DFT results

compound  case  functional  remark  mean Br-Ge ICOHP for added bromine bonded to 1 Ge [eV]  average Br–Ge ICOBI of added Br atoms coordinated to 1 Ge
H-terminated Ge(110) surface, one H atop each top Ge atom, after Br substitution of 0.7 H nm⁻²  surface area of 1.36 nm² per cell  r2SCAN+rVV10  from a provisional projection  -5.20  0.84